Relaxed structures from a DFT study of these cases:
- an O dangling bond (backed by two Hf) with Cl in place of the O near the interface of amorphous HfO2 on monolayer MoS2
- an O dangling bond (backed by two Hf) near the interface of amorphous HfO2 on monolayer MoS2

They can include metastable forms and reference structures, such as a clean host or a free molecule. Learned potentials proposed many of the starting structures, and made any amorphous part.

A periodic cell (H7Hf46Mo16O96S32, charge -1), relaxed in r2SCAN+rVV10:
197
Lattice="12.6898 0 0 0 10.9897 0 0 0 19.6023" pbc="T T T"
S 1.354 1.412 1.528
S 4.503 1.419 1.529
S 7.677 1.413 1.493
S 10.877 1.42 1.52
S 9.286 4.144 1.482
S 12.468 4.144 1.508
S 6.087 4.153 1.508
S 1.361 6.902 1.502
S 4.496 6.92 1.536
S 7.678 6.905 1.48
S 10.874 6.89 1.462
S 2.947 9.671 1.514
S 6.093 9.668 1.527
S 9.284 9.683 1.496
S 12.476 9.665 1.475
S 2.927 4.153 1.551
Mo 7.693 3.249 3.047
Mo 9.275 5.987 3.022
Mo 12.457 5.989 3.047
Mo 7.688 8.736 3.043
Mo 10.885 8.73 3.013
Mo 2.928 0.498 3.094
Mo 6.101 0.503 3.078
Mo 9.27 0.507 3.054
Mo 12.455 0.484 3.071
Mo 1.344 3.236 3.101
Mo 4.52 3.244 3.094
Mo 10.867 3.254 3.071
Mo 2.932 5.991 3.09
Mo 6.104 5.994 3.058
Mo 1.356 8.735 3.051
Mo 4.521 8.746 3.085
S 1.323 1.392 4.642
S 7.689 1.426 4.62
S 10.843 1.408 4.623
S 6.123 4.17 4.621
S 9.271 4.177 4.608
S 12.443 4.181 4.63
S 1.34 6.91 4.626
S 4.533 6.907 4.636
S 7.703 6.909 4.595
S 10.849 6.904 4.569
S 2.925 9.644 4.638
S 9.294 9.627 4.557
S 12.456 9.623 4.588
S 6.123 9.653 4.636
S 4.52 1.411 4.651
S 2.941 4.162 4.661
H 9.017 10.109 6.678
H 11.21 7.437 6.999
O 2.475 2.049 7.224
H 9.005 3.415 7.158
O 12.045 2.576 7.33
O 11.873 10.663 7.256
O 9.127 10.793 7.348
H 6.277 5.432 7.427
O 12.1 7.515 7.365
Hf 10.703 1.198 7.549
O 6.699 6.302 7.543
O 1.567 4.769 7.611
O 3.617 6.619 7.629
O 5.305 3.875 7.787
O 4.285 9.798 7.808
O 8.927 2.809 7.916
O 1.879 9.786 7.952
Hf 3.078 0.521 8.314
O 5.149 1.09 8.254
Hf 1.017 2.858 8.345
Hf 3.571 4.724 8.277
O 10.982 4.988 8.339
Hf 12.633 9.29 8.403
O 7.549 8.971 8.476
Hf 0.07 5.819 8.57
Hf 3.227 8.225 8.627
Hf 6.573 2.59 8.661
Hf 5.959 10.205 8.841
O 1.265 7.518 9.046
O 7.479 0.671 9.239
O 1.016 1.112 9.292
Hf 7.186 7.033 9.265
O 10.452 0.715 9.441
O 9.097 6.433 9.433
O 10.687 8.848 9.409
Hf 9.08 10.057 9.407
O 2.947 3.198 9.586
O 7.452 4.411 9.558
Hf 9.585 4.4 9.622
O 5.278 8.087 9.56
O 0.542 4.256 9.89
O 3.695 5.541 10.158
O 3.146 0.177 10.311
O 12.175 6.545 10.45
O 0.418 9.711 10.35
O 5.926 2.536 10.519
O 11.097 3.191 10.587
O 3.032 8.289 10.745
O 5.77 10.568 10.771
O 8.425 8.537 10.851
O 8.536 2.65 10.994
Hf 10.201 7.352 10.96
O 6.479 6.228 11.097
Hf 1.144 0.525 11.191
Hf 0.85 7.946 11.178
Hf 10.289 1.567 11.329
Hf 4.596 6.976 11.294
O 8.859 10.933 11.309
Hf 7.084 1.062 11.428
O 10.24 5.338 11.389
Hf 2.95 3.985 11.464
Hf 6.828 4.159 11.57
Hf 12.187 4.668 11.652
Hf 4.016 10.193 11.856
O 1.503 5.404 11.963
O 1.791 2.292 12.095
O 11.628 8.267 12.136
O 12.031 0.761 12.193
O 4.881 4.237 12.285
O 5.201 8.604 12.48
O 2.049 10.238 12.48
Hf 8.252 9.296 12.767
O 4.538 0.637 13.027
O 6.859 2.433 13.036
O 8.181 4.675 13.045
O 9.276 7.396 12.997
O 1.506 7.878 13.024
O 3.744 6.544 13.119
O 7.124 10.878 13.172
O 9.794 1.705 13.302
O 12.311 3.561 13.366
O 9.943 9.839 13.526
O 12.192 6.139 13.644
O 2.792 4.017 13.692
Hf 1.782 6.066 13.988
Hf 11.17 0.366 14.147
Hf 11.047 7.936 14.095
Hf 1.332 2.589 14.152
O 6.017 5.949 14.185
Hf 8.531 3.037 14.313
Hf 5.011 7.739 14.331
Hf 5.894 0.888 14.446
Hf 8.046 6.295 14.41
O 7.161 8.326 14.359
Hf 1.591 9.447 14.383
Hf 4.647 4.468 14.487
O 12.252 9.602 14.536
O 1.726 0.534 14.668
O 3.543 9.087 14.828
O 4.782 2.481 15.125
O 9.998 6.157 15.124
Hf 11.571 4.776 15.192
O 0.949 4.555 15.318
O 12.456 1.748 15.356
O 1.333 7.529 15.367
O 7.518 1.788 15.536
O 10.193 3.258 15.473
O 3.436 5.861 15.464
O 7.832 4.543 15.556
O 5.692 10.293 15.638
O 10.19 0.536 15.821
O 9.98 8.702 15.868
O 2.281 2.591 16.114
O 11.98 6.521 16.424
O 7.849 6.993 16.415
O 5.232 7.797 16.359
O 5.252 4.487 16.582
Hf 7.058 8.908 16.567
O 1.632 9.658 16.641
Hf 1.287 0.708 16.722
Hf 3.875 9.497 16.845
Hf 11.226 2.074 17.057
Hf 4.258 2.467 17.098
O 11.867 4.056 17.148
O 8.093 10.509 17.125
Hf 10.119 7.044 17.151
Hf 0.803 7.7 17.248
O 3.334 0.516 17.299
Hf 1.237 3.971 17.295
Hf 10.28 10.137 17.343
O 12.079 0.11 17.416
Hf 7.392 5.097 17.448
Hf 3.841 5.964 17.438
Hf 7.749 1.529 17.505
O 1.638 5.907 17.845
O 3.075 7.899 17.808
O 5.791 1.489 17.9
O 0.566 2.194 18.029
O 11.622 8.444 17.96
O 3.262 3.986 18.078
O 5.635 9.482 18.125
O 9.742 1.261 18.202
O 7.74 3.365 18.215
O 9.158 5.689 18.201
O 8.962 8.524 18.259
H 5.802 10.392 18.428
O 5.733 6.082 18.493
H 5.882 6.883 19.009
H 8.845 8.263 19.177

A periodic cell (H7Hf46Mo16O96S32, charge +1), relaxed in r2SCAN+rVV10:
197
Lattice="12.6898 0 0 0 10.9897 0 0 0 19.6023" pbc="T T T"
S 1.383 1.519 1.532
S 4.533 1.524 1.54
S 7.701 1.52 1.507
S 10.903 1.528 1.532
S 9.314 4.25 1.505
S 12.494 4.246 1.52
S 6.12 4.254 1.529
S 1.39 7.005 1.51
S 7.701 7.009 1.493
S 10.897 6.987 1.471
S 2.977 9.777 1.521
S 6.121 9.78 1.544
S 9.309 9.794 1.507
S 12.507 9.771 1.477
S 2.96 4.26 1.56
S 4.526 7.033 1.552
Mo 9.298 6.093 3.041
Mo 10.913 8.835 3.013
Mo 2.955 0.605 3.1
Mo 6.128 0.611 3.093
Mo 9.296 0.614 3.064
Mo 12.482 0.588 3.073
Mo 1.373 3.342 3.106
Mo 4.549 3.348 3.104
Mo 7.721 3.353 3.066
Mo 10.897 3.357 3.088
Mo 2.962 6.097 3.099
Mo 6.131 6.1 3.073
Mo 12.485 6.091 3.055
Mo 1.385 8.84 3.055
Mo 7.715 8.841 3.051
Mo 4.548 8.856 3.098
S 1.348 1.497 4.64
S 7.717 1.529 4.637
S 10.871 1.502 4.637
S 6.149 4.276 4.635
S 9.3 4.282 4.626
S 12.474 4.284 4.643
S 1.369 7.016 4.632
S 4.559 7.017 4.647
S 7.727 7.018 4.611
S 10.879 7.015 4.575
S 9.325 9.729 4.558
S 12.484 9.725 4.588
S 2.949 9.754 4.647
S 6.151 9.759 4.649
S 4.544 1.516 4.663
S 2.97 4.267 4.67
H 9.011 10.083 6.688
H 11.303 7.375 6.956
O 2.478 1.942 7.217
H 9.018 3.352 7.152
O 12.078 2.525 7.349
O 11.9 10.611 7.298
H 6.306 5.366 7.397
O 12.163 7.447 7.39
O 9.145 10.754 7.367
O 6.692 6.248 7.539
Hf 10.732 1.151 7.552
O 1.586 4.697 7.614
O 3.635 6.58 7.57
O 5.33 3.812 7.75
O 4.305 9.709 7.838
O 8.953 2.767 7.926
O 1.906 9.689 7.986
Hf 3.603 4.693 8.211
Hf 3.091 0.425 8.318
O 5.161 1.017 8.254
Hf 1.063 2.78 8.336
O 11.047 4.904 8.381
Hf 12.659 9.23 8.429
O 7.559 8.922 8.473
Hf 6.571 2.524 8.641
Hf 0.113 5.762 8.568
Hf 3.265 8.129 8.662
Hf 5.974 10.149 8.849
O 1.311 7.429 9.095
Hf 7.189 6.992 9.243
O 7.491 0.622 9.26
O 1.049 1.046 9.308
O 9.102 6.366 9.402
O 10.692 8.795 9.41
Hf 9.093 10.015 9.408
O 10.459 0.674 9.454
O 3.012 3.15 9.531
O 7.451 4.337 9.549
Hf 9.589 4.338 9.607
O 5.288 8.001 9.597
O 0.695 4.198 9.986
O 3.64 5.558 10.087
O 3.169 0.096 10.322
O 12.15 6.486 10.426
O 0.447 9.628 10.384
O 5.934 2.478 10.516
O 11.131 3.145 10.576
O 3.07 8.22 10.823
O 5.802 10.493 10.79
Hf 10.187 7.303 10.921
O 8.427 8.493 10.851
O 8.551 2.606 11.024
O 6.522 6.168 11.092
Hf 1.158 0.452 11.203
Hf 0.873 7.833 11.19
Hf 10.305 1.524 11.323
Hf 2.777 4.001 11.334
Hf 4.622 6.848 11.332
O 8.868 10.878 11.33
Hf 7.093 1.007 11.423
O 10.219 5.285 11.387
Hf 6.806 4.107 11.524
Hf 12.159 4.644 11.632
Hf 4.038 10.077 11.838
O 1.45 5.527 11.952
O 1.735 2.279 12.067
O 11.611 8.211 12.117
O 12.031 0.715 12.225
O 4.814 4.318 12.191
O 5.296 8.509 12.517
O 2.097 10.228 12.513
Hf 8.226 9.247 12.768
O 4.54 0.533 13.03
O 6.815 2.403 13.042
O 8.178 4.632 13.028
O 9.249 7.343 12.986
O 1.473 7.891 13.059
O 3.734 6.532 13.184
O 7.137 10.844 13.209
O 9.785 1.655 13.309
O 12.27 3.58 13.372
O 9.915 9.787 13.548
O 2.704 4.036 13.619
O 12.157 6.152 13.674
Hf 1.751 6.079 14.003
Hf 11.046 7.938 14.041
Hf 1.277 2.586 14.117
Hf 11.156 0.324 14.159
O 6.012 5.912 14.22
Hf 8.524 2.964 14.281
Hf 8.066 6.197 14.346
Hf 5.861 0.89 14.419
Hf 4.561 4.452 14.36
Hf 5.015 7.708 14.371
Hf 1.601 9.453 14.386
O 7.229 8.239 14.538
O 12.247 9.572 14.538
O 1.672 0.542 14.661
O 3.567 9.097 14.845
O 4.71 2.48 15.055
Hf 11.537 4.798 15.181
O 9.962 6.214 15.2
O 12.405 1.756 15.349
O 0.902 4.562 15.323
O 1.393 7.543 15.397
O 10.167 3.276 15.452
O 7.819 4.513 15.52
O 3.408 5.81 15.475
O 7.493 1.791 15.565
O 5.708 10.309 15.688
O 10.145 0.54 15.83
O 10.007 8.738 15.931
O 2.217 2.598 16.087
O 12.039 6.561 16.417
O 5.227 7.79 16.413
O 5.181 4.409 16.53
Hf 6.993 8.988 16.636
O 1.639 9.69 16.646
Hf 1.252 0.733 16.705
O 7.809 6.89 16.677
Hf 3.847 9.518 16.856
Hf 11.198 2.127 17.036
Hf 4.17 2.459 17.047
Hf 10.31 7.228 17.139
O 11.787 4.124 17.167
O 8.046 10.539 17.225
O 3.317 0.532 17.283
Hf 1.189 3.995 17.29
Hf 7.01 4.848 17.308
Hf 0.868 7.75 17.271
O 12.069 0.141 17.414
Hf 3.74 5.981 17.449
Hf 10.268 10.258 17.422
Hf 7.724 1.542 17.53
O 8.567 6.161 17.755
O 3.035 7.919 17.822
O 5.776 1.639 17.89
O 1.624 5.919 17.872
O 0.501 2.234 17.997
O 3.202 3.977 18.037
O 11.716 8.493 17.986
O 9.745 1.265 18.208
O 7.892 3.423 18.194
O 5.581 9.489 18.171
O 9.088 8.595 18.315
O 5.588 5.955 18.506
H 5.741 10.346 18.595
H 5.801 6.654 19.136
H 8.952 8.417 19.251

A periodic cell (H7Hf46Mo16O96S32, charge +1), relaxed in r2SCAN+rVV10:
197
Lattice="12.6898 0 0 0 10.9897 0 0 0 19.6023" pbc="T T T"
S 1.369 1.459 1.527
S 4.514 1.466 1.532
S 7.683 1.463 1.492
S 10.885 1.466 1.512
S 6.095 4.206 1.51
S 9.292 4.199 1.478
S 12.481 4.191 1.507
S 1.374 6.947 1.509
S 10.884 6.937 1.46
S 4.507 6.967 1.544
S 7.683 6.952 1.482
S 2.958 9.714 1.523
S 6.099 9.715 1.532
S 9.293 9.727 1.486
S 12.489 9.706 1.473
S 2.94 4.203 1.557
Mo 9.279 0.554 3.039
Mo 7.7 3.3 3.038
Mo 9.283 6.036 3.015
Mo 12.461 6.034 3.043
Mo 7.698 8.785 3.036
Mo 10.894 8.778 3.004
Mo 2.937 0.547 3.096
Mo 12.462 0.531 3.061
Mo 6.111 0.551 3.076
Mo 1.355 3.281 3.099
Mo 4.53 3.292 3.093
Mo 10.873 3.301 3.057
Mo 2.943 6.038 3.095
Mo 6.113 6.043 3.06
Mo 1.363 8.778 3.053
Mo 4.529 8.79 3.091
S 9.306 9.68 4.543
S 1.334 1.442 4.631
S 4.533 1.459 4.646
S 7.705 1.475 4.607
S 10.851 1.454 4.606
S 6.136 4.217 4.617
S 9.282 4.225 4.596
S 12.445 4.221 4.619
S 1.344 6.952 4.622
S 4.545 6.952 4.638
S 7.715 6.959 4.59
S 10.857 6.954 4.559
S 2.934 9.691 4.635
S 6.137 9.701 4.63
S 12.458 9.673 4.576
S 2.949 4.204 4.655
H 9.046 10.089 6.701
H 11.148 7.414 7.099
O 2.46 2.019 7.185
H 9.035 3.406 7.171
O 11.854 10.639 7.229
O 12.049 2.558 7.293
O 9.118 10.8 7.346
H 6.287 5.418 7.424
O 12.074 7.497 7.358
O 6.712 6.29 7.521
Hf 10.704 1.186 7.575
O 1.567 4.756 7.593
O 3.613 6.613 7.602
O 5.303 3.864 7.766
O 4.28 9.786 7.801
O 8.947 2.786 7.914
O 1.873 9.774 7.935
O 5.143 1.077 8.243
Hf 3.073 0.505 8.309
Hf 1.012 2.846 8.329
Hf 3.573 4.719 8.267
O 10.985 4.972 8.335
Hf 12.626 9.276 8.396
O 7.548 8.961 8.47
Hf 0.072 5.807 8.569
Hf 3.223 8.212 8.617
Hf 6.566 2.576 8.658
Hf 5.955 10.193 8.839
O 1.258 7.512 9.033
O 7.476 0.66 9.242
O 1.005 1.101 9.278
Hf 7.185 7.022 9.254
O 9.093 6.415 9.429
O 10.68 8.827 9.397
Hf 9.076 10.041 9.414
O 10.469 0.687 9.457
O 7.452 4.386 9.547
O 2.944 3.174 9.554
Hf 9.585 4.384 9.621
O 5.273 8.07 9.551
O 0.548 4.239 9.879
O 3.684 5.525 10.146
O 3.133 0.161 10.306
O 0.408 9.699 10.341
O 5.921 2.523 10.516
O 12.181 6.53 10.451
O 11.102 3.17 10.58
O 3.028 8.273 10.74
O 8.424 8.522 10.848
O 5.759 10.558 10.768
O 8.536 2.639 11.004
Hf 10.198 7.334 10.953
O 6.474 6.209 11.082
Hf 1.133 0.509 11.182
Hf 0.851 7.938 11.174
Hf 10.287 1.553 11.338
Hf 4.592 6.958 11.287
O 8.858 10.918 11.314
Hf 7.08 1.048 11.425
Hf 2.94 3.961 11.449
O 10.242 5.321 11.386
Hf 6.825 4.146 11.561
Hf 12.187 4.648 11.643
Hf 4.007 10.175 11.851
O 1.5 5.381 11.962
O 1.777 2.28 12.084
O 11.623 8.256 12.133
O 12.026 0.744 12.209
O 4.872 4.226 12.278
O 5.197 8.585 12.478
O 2.035 10.22 12.473
Hf 8.246 9.281 12.765
O 4.515 0.614 13.038
O 6.849 2.417 13.038
O 8.178 4.661 13.045
O 9.272 7.379 12.997
O 1.503 7.859 13.025
O 3.743 6.523 13.121
O 7.11 10.859 13.168
O 9.789 1.683 13.313
O 12.303 3.551 13.371
O 9.931 9.821 13.547
O 2.786 3.996 13.684
O 12.189 6.132 13.659
Hf 1.778 6.047 13.983
Hf 1.327 2.572 14.145
Hf 11.045 7.927 14.08
Hf 11.167 0.348 14.154
O 6.018 5.934 14.189
Hf 8.527 3.018 14.303
Hf 5.005 7.72 14.325
Hf 5.883 0.876 14.437
Hf 8.047 6.274 14.404
O 7.164 8.312 14.371
Hf 1.589 9.433 14.379
Hf 4.642 4.453 14.467
O 12.248 9.586 14.543
O 1.724 0.519 14.67
O 3.54 9.069 14.833
O 4.788 2.481 15.133
O 10 6.151 15.138
Hf 11.569 4.757 15.188
O 0.945 4.539 15.321
O 12.452 1.728 15.362
O 1.315 7.509 15.373
O 7.52 1.766 15.534
O 10.19 3.241 15.478
O 3.433 5.836 15.464
O 7.833 4.524 15.556
O 5.694 10.293 15.659
O 10.187 0.513 15.846
O 9.985 8.683 15.898
O 2.28 2.574 16.117
O 7.843 6.969 16.431
O 5.233 7.785 16.36
O 11.979 6.478 16.481
O 5.268 4.486 16.601
Hf 7.055 8.895 16.559
O 1.638 9.647 16.645
Hf 1.293 0.692 16.72
Hf 3.878 9.486 16.844
Hf 11.23 2.064 17.058
Hf 4.254 2.451 17.1
O 11.864 4.039 17.155
Hf 10.116 7.016 17.151
O 8.09 10.49 17.176
O 3.344 0.506 17.309
Hf 1.238 3.957 17.294
Hf 0.821 7.686 17.256
O 12.079 0.098 17.438
Hf 7.323 5.081 17.42
Hf 3.834 5.954 17.436
Hf 10.282 10.116 17.364
Hf 7.761 1.513 17.493
O 3.071 7.888 17.815
O 5.807 1.503 17.922
O 1.649 5.888 17.859
O 0.562 2.179 18.035
O 11.634 8.435 17.967
O 3.264 3.967 18.084
O 5.64 9.44 18.143
O 9.74 1.271 18.222
O 7.719 3.365 18.236
O 9.105 5.673 18.222
O 8.98 8.49 18.281
O 5.709 6.108 18.517
H 5.824 10.339 18.46
H 5.861 6.981 18.901
H 8.833 8.203 19.187

A periodic cell (H7Hf46Mo16O96S32, charge +1), relaxed in HSE06+D3(BJ):
197
Lattice="12.6898 0 0 0 10.9897 0 0 0 19.6023" pbc="T T T"
S 1.23 6.914 1.534
S 7.559 6.926 1.536
S 10.743 6.905 1.525
S 2.818 9.682 1.542
S 12.338 9.685 1.526
S 1.221 1.422 1.564
S 4.386 1.426 1.559
S 7.564 1.428 1.554
S 10.747 1.436 1.59
S 2.801 4.16 1.57
S 5.976 4.162 1.552
S 9.166 4.166 1.555
S 12.334 4.157 1.556
S 4.379 6.934 1.562
S 5.973 9.681 1.571
S 9.143 9.702 1.582
Mo 2.804 0.511 3.1
Mo 5.976 0.516 3.1
Mo 9.144 0.525 3.107
Mo 12.334 0.499 3.102
Mo 1.222 3.25 3.11
Mo 4.396 3.254 3.096
Mo 7.568 3.263 3.085
Mo 10.748 3.272 3.113
Mo 2.809 6.002 3.087
Mo 5.979 6.006 3.077
Mo 9.147 6.006 3.071
Mo 12.336 6.002 3.072
Mo 1.229 8.748 3.063
Mo 7.553 8.748 3.083
Mo 10.757 8.747 3.055
Mo 4.392 8.76 3.094
S 1.215 1.41 4.636
S 4.391 1.426 4.638
S 7.552 1.441 4.638
S 10.732 1.423 4.644
S 2.821 4.176 4.637
S 5.984 4.183 4.618
S 9.145 4.192 4.629
S 12.335 4.197 4.636
S 1.23 6.922 4.612
S 4.399 6.92 4.619
S 7.563 6.92 4.612
S 10.736 6.921 4.59
S 9.16 9.637 4.582
S 12.341 9.635 4.593
S 2.799 9.659 4.625
S 5.979 9.667 4.639
H 9.039 10.113 6.68
H 11.324 7.431 6.918
H 9.024 3.377 7.126
O 2.507 2.004 7.218
O 12.082 2.559 7.34
O 11.921 10.659 7.278
H 6.32 5.398 7.435
O 12.178 7.51 7.354
O 9.175 10.771 7.366
Hf 10.744 1.184 7.543
O 1.618 4.746 7.609
O 6.742 6.263 7.552
O 3.656 6.607 7.634
O 5.349 3.862 7.798
O 4.324 9.776 7.825
O 8.968 2.8 7.902
O 1.923 9.758 7.963
Hf 3.111 0.492 8.312
O 5.195 1.066 8.252
Hf 1.067 2.836 8.322
Hf 3.619 4.722 8.27
O 11.037 4.991 8.326
Hf 12.677 9.281 8.404
Hf 0.123 5.81 8.545
O 7.587 8.963 8.482
Hf 6.604 2.566 8.648
Hf 3.268 8.208 8.628
Hf 6 10.196 8.834
O 1.314 7.498 9.064
Hf 7.225 7.034 9.242
O 7.517 0.651 9.263
O 1.083 1.103 9.3
O 10.476 0.702 9.446
O 9.124 6.41 9.417
O 10.727 8.827 9.406
Hf 9.126 10.043 9.406
O 2.989 3.204 9.575
O 7.512 4.346 9.561
Hf 9.639 4.389 9.579
O 5.325 8.058 9.568
O 0.592 4.241 9.882
O 3.73 5.537 10.162
O 3.196 0.153 10.319
O 12.211 6.528 10.429
O 0.472 9.691 10.363
O 5.981 2.508 10.524
O 11.123 3.174 10.57
O 3.096 8.278 10.758
O 5.825 10.518 10.774
Hf 10.239 7.333 10.916
O 8.477 8.521 10.859
O 8.568 2.613 11.052
O 6.526 6.183 11.073
Hf 1.198 0.509 11.187
Hf 0.9 7.913 11.162
Hf 10.327 1.55 11.32
Hf 4.66 6.959 11.281
O 8.901 10.901 11.33
Hf 7.123 1.025 11.421
Hf 2.95 3.997 11.427
O 10.279 5.324 11.361
Hf 6.879 4.121 11.537
Hf 12.216 4.658 11.6
Hf 4.073 10.158 11.845
O 1.516 5.437 11.949
O 1.801 2.307 12.085
O 11.662 8.247 12.109
O 12.07 0.76 12.208
O 4.912 4.207 12.273
O 5.268 8.553 12.528
O 2.126 10.255 12.489
Hf 8.293 9.278 12.77
O 4.605 0.624 12.997
O 8.241 4.659 13.044
O 9.307 7.376 12.991
O 1.563 7.892 13.011
O 6.897 2.41 13.06
O 3.798 6.492 13.115
O 7.162 10.845 13.192
O 9.842 1.682 13.311
O 12.329 3.613 13.364
O 9.972 9.815 13.557
O 2.785 4.042 13.667
O 12.229 6.188 13.673
Hf 1.808 6.086 13.97
Hf 11.104 7.966 14.034
Hf 11.217 0.355 14.145
Hf 1.328 2.611 14.118
O 6.081 5.93 14.215
Hf 8.594 2.993 14.291
Hf 5.928 0.941 14.4
Hf 4.644 4.465 14.382
Hf 8.129 6.232 14.359
Hf 5.017 7.681 14.354
Hf 1.655 9.465 14.36
O 7.263 8.266 14.512
O 12.312 9.602 14.496
O 1.721 0.556 14.654
O 3.622 9.125 14.825
O 4.783 2.501 15.09
Hf 11.609 4.829 15.171
O 10.035 6.252 15.2
O 12.464 1.776 15.34
O 0.973 4.58 15.315
O 10.237 3.31 15.444
O 3.518 5.903 15.441
O 1.435 7.564 15.352
O 7.884 4.551 15.533
O 7.561 1.807 15.569
O 5.747 10.373 15.679
O 10.21 0.566 15.818
O 10.135 8.756 15.942
O 2.275 2.606 16.087
O 12.12 6.543 16.433
O 5.27 7.834 16.387
O 5.247 4.449 16.543
Hf 6.993 9.041 16.577
O 1.705 9.703 16.617
Hf 1.312 0.747 16.693
O 7.875 6.953 16.682
Hf 3.885 9.538 16.839
Hf 11.264 2.145 17.023
Hf 4.231 2.458 17.066
O 11.859 4.128 17.154
Hf 10.42 7.255 17.159
Hf 0.958 7.749 17.247
O 8.111 10.516 17.248
O 3.362 0.549 17.293
Hf 1.252 4.002 17.282
Hf 7.084 4.882 17.321
O 12.134 0.164 17.407
Hf 3.81 5.993 17.442
Hf 10.344 10.283 17.407
Hf 7.785 1.54 17.531
O 8.613 6.241 17.733
O 3.096 7.933 17.806
O 5.837 1.642 17.901
O 1.715 5.922 17.854
O 0.565 2.245 17.986
O 3.269 3.99 18.023
O 11.865 8.484 17.982
O 5.614 9.534 18.145
O 9.802 1.285 18.188
O 7.93 3.428 18.184
O 9.321 8.63 18.389
O 5.649 5.987 18.511
H 5.767 10.397 18.548
H 5.864 6.654 19.166
H 9.266 8.537 19.34
